Computed values

TiF4/SiH4/H2 thermal ALD of TiSi2 on Si-terminated C49-TiSi2(021) (a < c < b setting), doses: 10 Pa for 2 s then 100 Pa for 10 s then 100 Pa for 10 s, with 5 s purges
functional: a mean-field microkinetic model on rev-vdW-DF2 (worse than guessing on published processes)
remark: this model missed its lab check; some by-products' volatility is assumed; self-limited growth; the amount may depend on the film's assumed reach
net GPC (Si, 400 °C): 13 atoms/nm²
net GPC (Ti, 400 °C): 6.3 atoms/nm²